Compound, System, Theory, Remark, Result
orthorhombic Hf0.5Zr0.5O2 between TiN(111) electrodes, Hf atom (bonded to 5 O at 2.07 to 2.56 Å and 1 N at 2.14 Å; bonded to the added N; 2.7 Å into the orthorhombic Hf0.5Zr0.5O2 from the electrode's outer plane that the polarization points away from) at N on O's site (1.4 Å outside the electrode's outer plane that the polarization points away from) in a stack, LAK ΔSCF on r2SCAN geometries, "atoms' shifts narrowly missed their lab check; one small model of the interface; the stack's own moments are left out; a final state screened by an electron from the metal, up to 1 eV under the poorly screened one; the oxide's binding energies are probably too high", "difference of the Hf 4f binding energy from that of gaseous HfF4 (the solid's counted from the Fermi level, and the gas's from the vacuum level) -8.98 eV"
low-density a-InGaZnO₄ model with ρ = 4.75 g·cm⁻³, "O atom (neighbours Zn at 1.98 Å (which has 4 O), Zn at 1.98 Å (4 O), In at 2.05 Å (4 O); 2.66 Å from the defect) at interstitial H (charge -1; as H on metal; nearest metals Ga at 1.6 Å, In at 2.3 Å, Zn at 2.7 Å, Ga at 3.0 Å and Ga at 3.0 Å)", HSE06 ΔSCF on r2SCAN geometries, "not checked against measurements; a learned potential made the glass; usually not the lowest form at this charge; includes a lasting rearrangement of the glass; without the cell's charged background, about 0.2 eV higher per unit of positive charge", core-level O 1s binding-energy shift (relative to its element's mean in the defect-free film) -0.93 eV
N(Si)2 dangling-bond defect near the Si(111)/Si₃N₄ interface, 3.1 angstroms inside the Si₃N₄ (amorphous) from interface 2, TASK, one site in one model; shallow levels aren't counted, stable charge across the gap of Si -1 e
R3m InGaZnO₄ with 11.1% of the Zn atoms replaced by Hf (1.4×10²¹ cm⁻³), "gallium and zinc occupying different crystal layers, neutral dopant superlattice, r2SCAN cell parameters of the undoped host, SOC excluded", HSE06 on r2SCAN geometries, this method missed its lab check, rise of the absorption edge (undoped host with as many electrons in rigid bands) 1.902 eV; optical effective mass (undoped host with as many electrons in rigid bands) 0.619 m_e; unscreened plasma energy (undoped host with as many electrons in rigid bands) 2.46 eV
clean (10-10) facet of wurtzite-structure ZnO, "ligand transfer O* + Hhfac → O-H* + hfac*, which hands hfac to a top Zn atom (originally bonded to 3 O), simulation cell with a 1.34 nm² cross-section parallel to the surface", HSE06-D3(BJ)//r2SCAN+rVV10, not checked against measurements; a higher saddle may lie on the way; a lower path may exist; the saddle covers only a later part of the step; the saddle may be that of another motion, activation barrier (from the start of the path) 0.07 eV; transition-state energy (relative to the separated reactants) -2.17 eV; overall barrier (largest rise from any state to a later one) 0.07 eV
amorphous In-Ga-Zn-O (In:Ga:Zn = 10:1:1), "In atom (bonded to 5 O; 2.73 Å from the defect) at an O vacancy holding one H (charge +1; as H on metal; the missing O was bonded to 4 In; nearest metals In at 2.0 Å, In at 2.3 Å, In at 2.6 Å, In at 2.7 Å and Ga at 3.4 Å)", r2SCAN meta-GGA, "such values missed their lab check, which had only other elements; a learned potential made the glass", quadrupole coupling C_Q of ¹¹⁵In 365 MHz; field-gradient asymmetry η 0.08
bare W(110), "HfI4 adsorbed on a full inhibitor layer of butanethiol (bound by BuSH → C4H9* + S* + ½ H2; 2.7 per nm²), less one molecule per cell,, 1.48 nm² cell", optB88-vdW//r2SCAN+rVV10, not checked against measurements, molecular adsorption energy (negative if bound) -3.25 eV
Sn_2 on clean MgO(100), "minimum-energy configuration found, non-reacted with the surface", HSE06+D3(BJ)//r2SCAN+rVV10, the same calculation in r2SCAN+rVV10 missed its lab check, binding energy per atom against free atoms (positive if bound) 2.44 eV